First-principles data

crystal & case & method & remark & Arrhenius activation energy E$_a$ with the adsorbed state as initial state, T = 250 °C [eV] & log10(k/s⁻¹) from the adsorbed state at 250 °C & decadic logarithm of the reverse reaction rate constant, k in s⁻¹, at 250 °C & log10 of the reactive sticking probability at 250 °C \\
\hline
OH-terminated amorphous SiO$_2$ (4.1 OH nm⁻²) & reaction O-H* + MoOCl4 → O-MoOCl3* + HCl, 1.45 nm² slab cell, gas phase at 10 Pa & transition-state theory on HSE06-D3(BJ)//r2SCAN+rVV10 & r2SCAN+rVV10 missed its lab check on sticking probabilities; one patch of a glass that a learned potential made; the slab has a lower form & 0.44 & 8.0 & 11.6 & -1.1 \\